Computed values

* RhCa3Sr (Pm-3m): LDA+SOC density of states within about 0.2 eV of the Fermi level 0.863 states/eV per atom
* Pt3Cd (Pm-3m): AM05 (remark: doubtful) density of states within about 0.2 eV of the Fermi level 0.974 states/eV per atom, mean Fermi velocity 3.997 10⁵ m/s